Simulation summary

* potassium calcium magnesium telluride (K₂CaMg₂Te₄) (No. 12): MACE-MPA-0 (machine-learned potential) softest optical mode frequency at q = 0 (negative if unstable) 45.51 1/cm
* tantalum selenide (Ta₂Se) (No. 129): HSE06+D3(BJ) softest optical mode frequency at q = 0 (negative if unstable) 67.08 1/cm